DFT results

Cr segregated to the coincidence interface between Mo(110) and body-centered cubic Ta(110) (0.63 nm² of interface per solute atom, supercell with 9:8 surface cells, rotation angle 19.5°, in-plane strains in Ta of 1.1% and 1.1%) was studied in r²SCAN (remark: not checked against measurements; an idealized interface, with no sites tried inside the Ta; an atom of the conductor has entered the other material), where its lowest segregation energy, referenced to a substitutional site in bulk Mo (negative values favour segregation) equals -0.26 eV.
bcc Mo Σ5 (210)[001] symmetrical tilt grain boundary with Na impurity (segregation site: most compressed Mo, boundary area per solute atom = 0.89 nm²) was studied in r²SCAN (remark: this method missed its lab check), where its E$_{seg}$ relative to a substitutional site in bulk Mo (negative if bound) equals -0.20 eV.
Within r2SCAN+rVV10, F dopant at the coincidence-site-lattice interface between Mo(110) and two stacked graphene sheets (substituting for Mo 0.6 Å from the interface plane, one solute atom per 1.12 nm², matched at 16:22 surface cells, rotated by 6.2°, graphene strained by -0.1% and -2.6%) (remark: not checked against measurements; an idealized interface, with no sites tried inside the graphene; the solute relaxes over 1 Å off that site) is found to have an E$_{seg}$ relative to a substitutional site in bulk Mo (negative if bound) of -3.57 eV.
Within r²SCAN, Si at the Mo(110)/TaN(0001) coincidence interface with N-terminated WC-type TaN (most compressed Mo site substituted (one solute per 1.05 nm²), 15:14 commensurate cells, misorientation 0.4°, TaN strains 1.4% and -0.7%) (remark: not checked against measurements; an idealized interface, with no sites tried inside the TaN) is found to have an E$_{seg}$ relative to a substitutional site in bulk Mo (negative if bound) of 1.77 eV.